Simulation summary

| compound | theory | CBM effective mass [m0] |
|---|---|---|
| alpha-Cu2P2O7 | r²SCAN | 10.00 |